| compound | space group | method | result |
|---|---|---|---|
| WSi3C4 | P-43m | DFT-PBEsol | D$_{calc}$ 5.853 g/cc; ⟨d$_{NN}$⟩ 1.928 Å; a-axis lattice constant 4.476 Å; Si–neighbour distance averaged over the 4 closest atoms 1.917 Å; W–neighbour distance averaged over the 4 closest atoms 2.007 Å |
| InAlS$_3$ | R3c | DFT-PBE | D$_{calc}$ 3.969 g/cc; ⟨d$_{NN}$⟩ 2.445 Å; a-axis lattice constant 6.366 Å; c-axis length 17.02 Å; Al–neighbour distance averaged over the 6 closest atoms 2.465 Å |
| Ti$_3$Co$_3$Si$_2$Ge | P$\bar{6}$ | DFT-PBEsol | D$_{calc}$ 6.459 g/cc; ⟨d$_{NN}$⟩ 2.398 Å; a-axis lattice constant 6.025 Å; c-axis length 3.674 Å; Ge–neighbour distance averaged over the 9 closest atoms 2.515 Å; Si–neighbour distance averaged over the 9 closest atoms 2.444 Å |
| Nb$_4$TaC$_4$N | Amm2 | DFT-PBE | D$_{calc}$ 8.930 g/cc; ⟨d$_{NN}$⟩ 2.255 Å; a-axis lattice constant 2.866 Å; unit-cell parameter b 15.18 Å; c-axis length 5.253 Å; N–neighbour distance averaged over the 6 closest atoms 2.264 Å |
| Li$_4$CuAgAu$_2$O$_4$ | Fmm2 | DFT-PBEsol | D$_{calc}$ 7.194 g/cc; ⟨d$_{NN}$⟩ 1.952 Å; a-axis lattice constant 3.846 Å; unit-cell parameter b 12.57 Å; c-axis length 12.54 Å; Ag–neighbour distance averaged over the 2 closest atoms 2.070 Å |
| Cd2Zn3O5 | Imm2 | DFT-PBEsol | D$_{calc}$ 6.211 g/cc; ⟨d$_{NN}$⟩ 2.011 Å; a-axis lattice constant 3.336 Å; unit-cell parameter b 17.19 Å; c-axis length 4.673 Å; Cd–neighbour distance averaged over the 4 closest atoms 2.188 Å |
| PtAu | P4/mmm | DFT-PBEsol | D$_{calc}$ 20.42 g/cc; ⟨d$_{NN}$⟩ 2.809 Å; Pt–neighbour distance averaged over the 12 closest atoms 2.825 Å; Au–neighbour distance averaged over the 12 closest atoms 2.825 Å |
| WSeS (tungsten sulfoselenide) | Cm | PBE+D3(BJ) | D$_{calc}$ 8.748 g/cc; ⟨d$_{NN}$⟩ 2.446 Å; a-axis lattice constant 12.59 Å; unit-cell parameter b 3.222 Å; c-axis length 5.562 Å; lattice angle β of the conventional cell 97.09 ° |
| Bi$_2$SbAsSe$_3$Te$_3$ | Pm | PBE+D3(BJ) | D$_{calc}$ 7.154 g/cc; ⟨d$_{NN}$⟩ 2.899 Å; a-axis lattice constant 7.196 Å; unit-cell parameter b 4.151 Å; c-axis length 19.33 Å; lattice angle β of the conventional cell 97.17 ° |
| NaLiMo$_2$O$_6$ | R32 | DFT-PBEsol | D$_{calc}$ 4.836 g/cc; ⟨d$_{NN}$⟩ 2.003 Å; a-axis lattice constant 5.325 Å; c-axis length 13.33 Å; Na–neighbour distance averaged over the 12 closest atoms 2.699 Å; Li–neighbour distance averaged over the 12 closest atoms 2.693 Å |
| Sn$_3$SiGe$_4$ | P$\bar{4}$3m | DFT-PBEsol | D$_{calc}$ 5.285 g/cc; ⟨d$_{NN}$⟩ 2.516 Å; a-axis lattice constant 5.963 Å; Si–neighbour distance averaged over the 4 closest atoms 2.448 Å; Sn–neighbour distance averaged over the 4 closest atoms 2.629 Å |
| Al$_5$In$_3$P$_4$As$_2$Sb$_2$ | Cm | DFT-PBEsol | D$_{calc}$ 4.152 g/cc; ⟨d$_{NN}$⟩ 2.457 Å; a-axis lattice constant 14.30 Å; unit-cell parameter b 8.266 Å; c-axis length 8.249 Å; lattice angle β of the conventional cell 125.2 ° |